Simulation summary

[r2SCAN] monoclinic Pb₂Si₂O₇ [C2]: rigidity modulus = 49 GPa, elastic modulus = 127 GPa
[r2SCAN] monoclinic KSrSiTe₃ [P2₁/c], (100) surface plane: ionization energy = 4.73 eV
[r2SCAN+rVV10] triclinic NaLi₂Mg₆Ga₃Te₁₂ [P1]: bulk modulus B0 = 22 GPa
[HSE06] hexagonal tungsten(VI) oxide [P6₃cm]: ΔEf = -2.11 eV per atom; vs lab value: WO3 (monoclinic, P21/c): formation enthalpy = -842.7 kJ/mol, or -2.184 eV/atom (298 K)
[r2SCAN+rVV10] trigonal Mg₁₆SnTe₁₈ [P3]: magnetic moment per atom = 0.00 μB/atom
[r2SCAN] monoclinic Lu₃Ni₂ [C2/m]: density ρ = 10.38 g/cc, E_compound − E_competing phases = -1 meV per atom, cohesive energy per atom = 4.83 eV per atom, Fermi-level density of states = 0.67 per eV per atom
[r2SCAN] monoclinic LiCuSi₂B₁₂ [C2/m], (110) surface plane: surface formation energy = 2.19 J/m2
[r2SCAN+U] orthorhombic cesium chromate [Pnma], Va_O⁰, O-rich regime: defect formation enthalpy ΔHf = 3.84 eV